rev-vdW-DF2 predicts that the band of the Si-O stretch of OH bonded to Si (mixed with the motion of the slab's own bonds; bend of OH bonded to Si; 5 modes per cell) at the reacting site before the step O-Ru(C5H5)* + HCOOH → O-Ru(O2CH)* + CpH (earlier: RuCp2 binds at O-H and loses Cp as CpH) on α-cristobalite SiO₂(101) slab bearing 4.9 single silanols (≡Si-OH) per square nanometer of surface (cell area 1.6 nm²) (remark: such values missed their lab check in r2SCAN+rVV10) has a harmonic wavenumber (intensity-weighted mean) of 890 cm-1.